Simulation summary

According to PBEsol, SrGa2As2 [P21/c] (-2% biaxial strain in the (001) plane) has a length of lattice vector a of 7.097 angstrom, a b of 9.525 angstrom, a lattice parameter c of 7.544 angstrom, a crystal density of 5.432 g/cc, a mean NN distance of 2.605 angstrom and a shortest bond length from Sr to its first coordination sphere of 3.113 angstrom. Measurements on unstrained SrGa2As2 (monoclinic, P2/m) find a density of 5.175 g/cm³ (200 K, X-ray density).
According to PBE+U, GdMn4In8 [I4/mmm] has a length of lattice vector a of 9.739 angstrom and a lattice parameter c of 5.721 angstrom.
At the PBEsol level, Hf5AlSiC3 [R3m] (+1% biaxial strain in the (0001) plane) shows a length of lattice vector a of 3.290 angstrom, a lattice parameter c of 48.90 angstrom, a crystal density of 10.69 g/cc, a mean NN distance of 2.385 angstrom, a shortest bond length from Al to its first coordination sphere of 2.982 angstrom and a maximum distance from Al to its first-shell neighbors of 3.290 angstrom.
According to PBEsol, YSc2In2N5 [Imm2] (-0.8% biaxial strain in the (001) plane) has a length of lattice vector a of 3.252 angstrom, a b of 4.611 angstrom, a lattice parameter c of 16.29 angstrom, a crystal density of 6.505 g/cc, a mean NN distance of 2.260 angstrom and a shortest bond length from In to its first coordination sphere of 2.293 angstrom.